{"formula": "tetragonal N3Nb4", "sg": "I4/mmm", "case": "diffusion of interstitial oxygen, at rest O takes a site of N and pushes that atom out, in the fastest direction, within the (001) plane, under 1 bar each of H2O and H2, as if the solution stayed dilute and no compound formed", "xc": "r2SCAN+rVV10 + harmonic transition-state theory on rescaled r2SCAN geometries and vibrations", "remark": "not checked against measurements; the lowest interstitial has a host atom off its site, which may take a high barrier to reach; in the undisturbed crystal it would dissolve less, bind to vacancies more strongly and perhaps move faster; one saddle of the network is mostly a move of host atoms, with an assumed prefactor; a lower path may have been missed; reaching this path from the most stable site may cost more; beyond the dilute limit, so only a formal value", "log₁₀ of the permeability Φ (atoms m⁻¹ s⁻¹) at 100 °C": -19.0, "log₁₀ of the permeability Φ (atoms m⁻¹ s⁻¹) at 400 °C": -1.4, "log₁₀ of the permeability Φ (atoms m⁻¹ s⁻¹) at 800 °C": 7.0}
{"formula": "Ti5Si3", "sg": "P63/mcm", "case": "F migration by the interstitial mechanism, in the fastest direction, along [001], under 1 bar of F2, as if the solution stayed dilute and no compound formed", "xc": "RPBE + harmonic transition-state theory on rescaled r2SCAN geometries and vibrations", "remark": "not checked against measurements; beyond the dilute limit, so only a formal value", "log₁₀ of the permeability Φ (atoms m⁻¹ s⁻¹) at 100 °C": 42.0, "log₁₀ of the permeability Φ (atoms m⁻¹ s⁻¹) at 400 °C": 31.0, "log₁₀ of the permeability Φ (atoms m⁻¹ s⁻¹) at 800 °C": 26.0}
{"formula": "cubic Al2Pt", "sg": "Fm-3m", "case": "diffusion of interstitial iodine, at rest I takes a site of Pt and pushes that atom out, under 1 bar of I2, as if the solution stayed dilute and no compound formed", "xc": "RPBE + harmonic transition-state theory on rescaled r2SCAN geometries and vibrations", "remark": "not checked against measurements; the lowest interstitial has a host atom off its site, which may take a high barrier to reach; in the undisturbed crystal it would dissolve less, bind to vacancies much more strongly and perhaps move faster", "log₁₀ of the permeability Φ (atoms m⁻¹ s⁻¹) at 100 °C": -46.1, "log₁₀ of the permeability Φ (atoms m⁻¹ s⁻¹) at 400 °C": -17.3, "log₁₀ of the permeability Φ (atoms m⁻¹ s⁻¹) at 800 °C": -4.0}
{"formula": "orthorhombic MoN", "sg": "Pnma", "case": "diffusion of interstitial argon, at rest Ar takes a site of N and pushes that atom out, in the fastest direction, along [010], under 1 bar of Ar, as if the solution stayed dilute and no compound formed", "xc": "PBEsol + harmonic transition-state theory on rescaled r2SCAN geometries and vibrations", "remark": "not checked against measurements; the defect's cell may have distorted, which slightly raises its energy; the small cell strains the interstitial, raising its energy; the barrier along one axis is at rougher settings; one hop wasn't confirmed by a DFT saddle, so a barrier may be higher", "log₁₀ of the permeability Φ (atoms m⁻¹ s⁻¹) at 100 °C": -191.3, "log₁₀ of the permeability Φ (atoms m⁻¹ s⁻¹) at 400 °C": -99.5, "log₁₀ of the permeability Φ (atoms m⁻¹ s⁻¹) at 800 °C": -57.0}
{"formula": "HfN", "sg": "Fm-3m", "case": "I migration by the interstitial mechanism, at rest I takes a site of N and pushes that atom out, under 1 bar each of HI and H2, as if the solution stayed dilute and no compound formed", "xc": "r2SCAN+rVV10 + harmonic transition-state theory on rescaled r2SCAN geometries and vibrations", "remark": "not checked against measurements; the lowest interstitial has a host atom off its site, which may take a high barrier to reach; the small cell strains the interstitial, raising its energy; the small cell strains the saddle, raising its energy; a lower path may have been missed; reaching this path from the most stable site may cost more", "log₁₀ of the permeability Φ (atoms m⁻¹ s⁻¹) at 100 °C": -223.9, "log₁₀ of the permeability Φ (atoms m⁻¹ s⁻¹) at 400 °C": -116.6, "log₁₀ of the permeability Φ (atoms m⁻¹ s⁻¹) at 800 °C": -66.7}
{"formula": "Ni3Al", "sg": "Pm-3m", "case": "S migration by the interstitial mechanism, under 1 bar each of H2S and H2, as if the solution stayed dilute and no compound formed", "xc": "r2SCAN + harmonic transition-state theory", "remark": "not checked against measurements; run without spin, though r2SCAN would give the crystal moments", "log₁₀ of the permeability Φ (atoms m⁻¹ s⁻¹) at 100 °C": -23.2, "log₁₀ of the permeability Φ (atoms m⁻¹ s⁻¹) at 400 °C": -3.9, "log₁₀ of the permeability Φ (atoms m⁻¹ s⁻¹) at 800 °C": 5.2}
{"formula": "RuSi", "sg": "Pm-3m", "case": "Br migration by the interstitial mechanism, on the way Br takes a site of Si and pushes that atom out, under 1 bar of Br2, as if the solution stayed dilute and no compound formed", "xc": "r2SCAN + harmonic transition-state theory", "remark": "not checked against measurements; the small cell strains the interstitial, raising its energy; the small cell strains the saddle, raising its energy; one saddle of the network is mostly a move of host atoms, with an assumed prefactor; the barrier differs much at the rougher settings that chose the path", "log₁₀ of the permeability Φ (atoms m⁻¹ s⁻¹) at 100 °C": -145.7, "log₁₀ of the permeability Φ (atoms m⁻¹ s⁻¹) at 400 °C": -72.9, "log₁₀ of the permeability Φ (atoms m⁻¹ s⁻¹) at 800 °C": -39.1}
{"formula": "cubic CHf", "sg": "Fm-3m", "case": "diffusion of interstitial fluorine, at rest F takes a site of C and pushes that atom out, under 1 bar of F2, as if the solution stayed dilute and no compound formed", "xc": "RPBE + harmonic transition-state theory on rescaled r2SCAN geometries and vibrations", "remark": "not checked against measurements; reaching this path from the most stable site may cost more", "log₁₀ of the permeability Φ (atoms m⁻¹ s⁻¹) at 100 °C": -27.9, "log₁₀ of the permeability Φ (atoms m⁻¹ s⁻¹) at 400 °C": -7.3, "log₁₀ of the permeability Φ (atoms m⁻¹ s⁻¹) at 800 °C": 2.2}